Na2BSO4F3 (P-1), N substituting for O (site 2 of 4), 6.25% N
functional: WC
total magnetization of the cell: 1 μ_B
maximum site-projected spin moment: 0.769 μ_B

Ti3NbGe5Si3 (P2), neutral Ti vacancy (next to 5 Ge, 2 Nb, 5 Si and 2 Ti), 36-atom cell, from the pure elements
functional: rSCAN
remark: doubtful: it includes the strain energy of another functional's geometry
E_form: 3.76 eV

HgGeSe (Pmn21), (110) surface, 6.6 Å film
functional: PET-MAD-S 1.6+D3(BJ) (machine-learned potential)
surface energy σ: 0.36 J/m2

hexagonal Hf5CuSb3 (P6_3/mcm), point defect Hf_Sb (q = 0), relative to the pure elements, supercell of 36 atoms
functional: r2SCAN
E_form: 1.87 eV

triclinic Au3Ge2(010) surface (P-1), slab thickness = 21.0 Å
functional: LDA
work function Φ: 4.68 eV

Ca2B2SiO7 (P-421m), (100) surface, 7.1 Å film
functional: optB88-vdW
remark: doubtful: it includes the strain energy of another functional's geometry
surface energy σ: 1.08 J/m2

monoclinic Mo2SSe2Te (Cm)
functional: r2SCAN+rVV10
remark: doubtful
conduction-band effective mass: 0.57 m_0

tetragonal AuAg2Sn (I-4m2), point defect Pd_Au, 1 in every 8 substituted
functional: PET-OMAD-S (machine-learned potential)
substitution energy: -0.52 eV

V3B2 (P4/mbm), (101) surface, 5.3 Å film
functional: PBEsol
near-Fermi-level density of states (DOS, window half-width ≈ 0.2 eV): 0.744 states/eV per atom

Ca2NH (Fd-3m)
functional: TASK
theoretical lowest direct bandgap: 3.040 eV

orthorhombic MnTe2 (Cmcm), point defect C_i (q = 0), 24-atom supercell
functional: rVV10
near-Fermi-level density of states (DOS, window half-width ≈ 0.4 eV): 0.401 states/eV per atom
total magnetization of the cell: 0.082 μ_B
maximum site-projected spin moment: 3.275 μ_B
spin polarization P close to the Fermi level: -3.17 %

tetragonal BeZnSi2P4 (I-4), point defect Cu_Zn, 1 in every 4 substituted
functional: MACE-MPA-0 (machine-learned potential)
substitution energy: 0.53 eV

orthorhombic Hf2GeSiO8 (Cmmm), point defect O_i (q = 0), relative to the pure elements, supercell of 24 atoms
functional: r2SCAN+D3(BJ)-ATM
E_form: 1.20 eV

trigonal CaLaPd2As2 (P-3m1), point defect v_As (q = 0), 24-atom supercell
functional: HSE06
remark: doubtful
near-Fermi-level density of states (DOS, window half-width ≈ 0.4 eV): 0.240 states/eV per atom

hexagonal LaNiGa (P6_3/mmc)
functional: MS0
near-Fermi-level density of states (DOS, window half-width ≈ 0.2 eV): 0.923 states/eV per atom

D022 NbAl3 (I4/mmm), point defect Be_Al (site 2 of 2), 1 in every 27 substituted
functional: HSEsol
near-Fermi-level density of states (DOS, window half-width ≈ 0.4 eV): 0.173 states/eV per atom

Ba2MgCu2 (P4/mbm)
functional: HSE06
near-Fermi-level density of states (DOS, window half-width ≈ 0.4 eV): 0.598 states/eV per atom

triclinic Cd3Zn3S5Se (P1), point defect Li_Zn (site 1 of 3), 1 in every 6 substituted
functional: LAK
remark: doubtful: it includes the strain energy of another functional's geometry
substitution energy: 0.40 eV

Cu2SnCl6, point defect v_Cu (q = 0) in a sheet, relative to the pure elements, supercell of 36 atoms
functional: PBEsol
E_form: 0.07 eV

tetragonal MgLaRhGe2 (I-4m2), point defect Sr_La, 1 in every 5 substituted
functional: r2SCAN
near-Fermi-level density of states (DOS, window half-width ≈ 0.4 eV): 0.509 states/eV per atom

monoclinic SnGe4Te5(010) surface (Cm), slab thickness = 8.4 Å
functional: rVV10
theoretical lowest direct bandgap: 0.516 eV

La4SnPTe2 (P2/m), neutral Te-on-Sn antisite, 32-atom cell
functional: r2SCAN
near-Fermi-level density of states (DOS, window half-width ≈ 0.4 eV): 0.405 states/eV per atom

gray tin (Sn), point defect Nb_Sn, with 3.12% niobium
functional: PBEsol
near-Fermi-level density of states (DOS, window half-width ≈ 0.4 eV): 0.263 states/eV per atom

tetragonal Mn2Rh2CoIrSi2 (P-4m2)
functional: r2SCAN+rVV10
remark: doubtful: it includes the strain energy of another functional's geometry
formation energy referenced to the F-43m phases of MnRhCoSi and MnRhIrSi: -2.067 meV/atom